ScHf2PtGeSi [Cmcm] / DFT (r2SCAN) / E_form -0.95 eV per atom